Computed values

Compound & Space group & System & Method & Remark & Result \\
\hline
monoclinic HfO$_{2}$ & - & Sr$_\text{Hf}$–N$_\text{O}$ pair, most stable geometry for each charge state & HSE06 & not checked against measurements & E(3+/2+) - E$_{VBM}$ 1.05 eV; ∂(ε(+3/+2) − E$_{VBM}$)/∂P -9 meV/GPa; rate of change with pressure of E$_{C}$ − E$_{T}$ for the (+3/+2) level 10 meV/GPa \\
baddeleyite (ZrO$_{2}$) & - & Y$_\text{Zr}$–Cl$_\text{O}$ pair, most stable geometry for each charge state & DD-r2SCAN & not checked against measurements & E(0/−) - E$_{VBM}$ 5.41 eV; ∂(ε(0/-1) − E$_{VBM}$)/∂P 23 meV/GPa; rate of change with pressure of E$_{C}$ − E$_{T}$ for the (0/-1) level -21 meV/GPa \\
Si adatom on a freestanding InSe monolayer & - & - & r2SCAN+rVV10 & such values missed their lab check & E(2+/+) - E$_{VBM}$ 0.23 eV; E$_{CBM}$ - E(2+/+) 1.84 eV; ε(+2/+1) − E$_{vac}$ -6.04 eV \\
rutile TiO$_{2}$ & P4$_{2}$/mnm, no. 136 & Re$_\text{Ti}$, spin magnetic moments of 0 and 1 μB in charge states +3 and +2, respectively & r2SCAN & depends on the cell's size; this method missed its lab check & E(3+/2+) - E$_{VBM}$ 1.37 eV; E$_{CBM}$ - E(3+/2+) 0.84 eV \\
tetragonal PbTiO$_{3}$ & - & Se$_\text{O}$, Wyckoff 1b site, 1-fold coordinated by Ti, mean neighbour distance 1.76 Å & G0W0 from r2SCAN + r2SCAN relaxation energies & the host's gap is unsure; not converged with the cell's size; not checked against measurements & E(+/0) - E$_{VBM}$ 0.76 eV \\
diamond-cubic Ge & Fd-3m & Al on Ge's site next to Al on Ge's site, net spin 1 μB at charge -1 and 0 μB at charge -2 & DD-r2SCAN & the pair isn't bound at some charges & E(−/2−) - E$_{VBM}$ 0.31 eV; E$_{CBM}$ - E(−/2−) 0.39 eV \\
α-Al$_{2}$O$_{3}$ & - & As$_\text{Al}$, spin magnetic moments of 1 and 0 μB in charge states +1 and 0, respectively & HISS & one charge is never the lowest (negative U); this method missed its lab check & E(+/0) - E$_{VBM}$ 4.06 eV; E$_{CBM}$ - E(+/0) 5.38 eV \\
HfZrO4 & Pc & Si on Hf's site next to a vacancy of O, on the O site with 2 Hf + 1 Zr neighbours at a mean 2.11 Å, net spin 0 μB at charge 0 and 1 μB at charge -1, in a metastable form at charge 0 & HISS & this method missed its lab check & E(0/−) - E$_{VBM}$ 5.32 eV; E$_{CBM}$ - E(0/−) 1.17 eV \\
bixbyite Y$_{2}$O$_{3}$ & - & N$_\text{O}$, spin magnetic moments of 2 and 1 μB in charge states +3 and +2, respectively & r2SCAN & it has rearranged away from the named sites; one charge is never the lowest (negative U); this method missed its lab check & E(3+/2+) - E$_{VBM}$ 0.45 eV; E$_{CBM}$ - E(3+/2+) 4.22 eV \\
4H-SiC & - & F$_\text{i}$–Al$_\text{Si}$ pair, hexagonal Si site, spin moment 1 μB in charge state -1 and 0 μB in charge state -2 & DD-r2SCAN & one charge is never the lowest (negative U); the pair isn't bound at some charges & E(−/2−) - E$_{VBM}$ 1.28 eV; E$_{CBM}$ - E(−/2−) 2.23 eV \\
alpha-As2Te3 & C2/m & Pb on As's site, on the 4i site with 3 Te neighbours at a mean 2.67 Å & DD-RSH-CAM & not converged with the cell's size; spin-orbit coupling matters here, and is left out; a charge may not be stable; this method missed its lab check & E(+/−) - E$_{VBM}$ 0.01 eV; E$_{CBM}$ - E(+/−) 0.59 eV \\
an extra Ni atom in amorphous TiSi2O6 & - & mean over cells' lowest sites & DD-PBE0 on r2SCAN geometries & not checked against measurements; a learned potential made the glass; charge or spin leaves the guest in some cells; an electronic state is unsure & E(3+/2+) - E$_{VBM}$ 0.64 eV \\
diamond cubic Si & Fd-3m, no. 227 & Cr$_\text{i}$–Zn$_\text{Si}$ pair, most stable geometry for each charge state & HSE06 & - & E(+/0) - E$_{VBM}$ 0.42 eV; ∂(ε(+1/0) − E$_{VBM}$)/∂P 0 meV/GPa; rate of change with pressure of E$_{C}$ − E$_{T}$ for the (+1/0) level -18 meV/GPa \\
α-quartz SiO$_{2}$ & - & F$_\text{i}$–Al$_\text{Si}$ pair, spin magnetic moments of 1 and 0 μB in charge states +1 and 0, respectively & DD-r2SCAN & the same atoms are lower as another defect & E(+/0) - E$_{VBM}$ 1.72 eV; E$_{CBM}$ - E(+/0) 8.86 eV \\
single interstitial Ni atom in a-Y$_{2}$O$_{3}$ & - & averaged over the lowest-energy site in each cell & r2SCAN & not checked against measurements; a learned potential made the glass; charge or spin leaves the guest in some cells & E(0/−) - E$_{VBM}$ 3.74 eV \\
tetragonal rutile SnO$_{2}$ & - & V$_\text{Sn}$, total magnetic moment 1 μB for q = -1 and 2 μB for q = -2, metastable configuration at q = -1 & HISS & may be a broken-symmetry spin state; one charge is never the lowest (negative U); this method missed its lab check & E(−/2−) - E$_{VBM}$ 2.35 eV; E$_{CBM}$ - E(−/2−) 1.70 eV \\